Simulation summary

When the reaction Al(N(CH3)2)3* → Al(N(CH3)2)2* + N(CH3)2* on Al-terminated θ-CuAl2(001) precovered with 2.2 hfac per nm² (1.83 nm² cell, hfac: hexafluoroacetylacetonate) is calculated with harmonic transition-state theory on rev-vdW-DF2 (remark: this method missed its lab check on clean surfaces' barriers; the surface itself rearranges; the layer rearranges into a higher form than its reference, and a lower one may exist; the layer has a lower arrangement that the search missed; the search may have missed a lower arrangement of the layer; may be too fast, as any rise to the separated fragments isn't counted), the log10(k_f/s⁻¹) at 200 °C is -5.2, the log10(k_f/s⁻¹) at 300 °C is -2.1 and the log10(k_f/s⁻¹) at 400 °C is 0.0.
When randomly placed Ag atoms on Ir sites in Ir (space group Fm-3m) (12.0 for every 100 atomic sites of the perfect crystal) is calculated with DFT (PBEsol), the r.m.s. atomic displacement √⟨u²⟩ relative to the lattice sites is 0.05 Å and the largest principal strain against the perfect crystal at equal volume, in any cell, uncertain by up to 2 points is 0.1 %.
When In_{C} in cubic diamond (C) (μ_tot(q = 0) = 1 μB, μ_tot(q = -1) = 0 μB) is calculated with HISS (remark: this method missed its lab check), the ε(0/-1) − E_v is 1.88 eV and the E_c − ε(0/-1) is 4.13 eV.
We ran LAK on r2SCAN geometries on an O atom (bonded to 4 In at 2.12 to 2.41 Å) in amorphous In-Ga-Zn oxide (In:Ga:Zn = 5:1:3) (defect-free, quenched sample 6) (remark: such values missed their lab check; a learned potential made the glass; the sign means little, as η is near 1) and found that its ¹⁷O quadrupolar coupling constant C_Q is -2.48 MHz.